We ran GGA-PBEsol on Ga4Na9 (Cmcm) (+3% isotropic strain within the (001) plane) and found that its energy relative to the unstrained structure is 6.201 meV per atom and its average in-plane stress (σxx + σyy)/2 (tensile > 0) is 1.191 GPa.
We ran rigid-ion Morse (force field) on ZnMg6O7 (R-3m) (uniaxial strain ∥ [11-20]: +2%, transverse dimensions constant) and found that its energy relative to the unstrained structure is 3.487 meV per atom and its stress along the uniaxial loading direction (positive for tension) is 5.768 GPa.
When Mo2WSi6 (C222) (+0.8% [010] uniaxial strain) is calculated with PET-OMAD-S+D3(BJ) (machine-learned potential), the energy relative to the unstrained structure is 0.998 meV per atom and the stress along the uniaxial loading direction (positive for tension) is 3.005 GPa.
We ran GGA-PBEsol on ordered Sc0.5Al0.5N (R3m) (+1.5% isotropic strain within the (10-10) plane) and found that its energy relative to the unstrained structure is 4.995 meV per atom and its average in-plane stress (σxx + σyy)/2 (tensile > 0) is 4.382 GPa.
When Sn2Cu3Au3 (Amm2) (+4.5% [100] uniaxial strain) is calculated with r²SCAN+D3(BJ) (remark: doubtful), the energy relative to the unstrained structure is 4.710 meV per atom.
When ordered Sc0.625Al0.375N (Pm) (-2.4% isotropic strain within the (001) plane) is calculated with GGA-PBE, the energy relative to the unstrained structure is 20.48 meV per atom and the average in-plane stress (σxx + σyy)/2 (tensile > 0) is -13.46 GPa.
We ran MACE-MPA-0 (machine-learned potential) on AgCo2 (I4/mmm) (-2.4% isotropic strain within the (001) plane) and found that its energy relative to the unstrained structure is 3.846 meV per atom and its average in-plane stress (σxx + σyy)/2 (tensile > 0) is -2.240 GPa.
We ran SevenNet-0 (machine-learned potential) on CuPdCo (P-3m1) ((0001)-plane biaxial strain: +1.5%, cell clamped out of plane) and found that its energy relative to the unstrained structure is 5.831 meV per atom and its average in-plane stress (σxx + σyy)/2 (tensile > 0) is 4.525 GPa.
We ran r²SCAN+D3(BJ)-ATM on BaSnP2O8 (C2/m) (+2.4% uniaxial strain along [001], other dimensions held) and found that its energy relative to the unstrained structure is 3.322 meV per atom and its stress along the uniaxial loading direction (positive for tension) is 3.090 GPa.
We ran PBE+D3(BJ)-ATM on 3C-aluminium nitride (+2% isotropic strain within the (111) plane) and found that its energy relative to the unstrained structure is 12.36 meV per atom and its average in-plane stress (σxx + σyy)/2 (tensile > 0) is 9.134 GPa.
We ran PET-OMat-S (machine-learned potential) on Al2InSc3N6 (C2) (-2% [001] uniaxial strain) and found that its energy relative to the unstrained structure is 4.693 meV per atom and its stress along the uniaxial loading direction (positive for tension) is -7.151 GPa.
When AlGa6As7 (R3m) (+1.5% [1-100] uniaxial strain) is calculated with PET-OMAD-S (machine-learned potential), the energy relative to the unstrained structure is 1.583 meV per atom and the stress along the uniaxial loading direction (positive for tension) is 1.484 GPa.